* B2AsN (P-4m2): vdW-DF3-opt2 calculated energy band gap 0.00 eV
* MgNbGa2 (P4/mmm, tetragonal), on the lattice of MgZrGa2: HSE06 calculated energy band gap 0.00 eV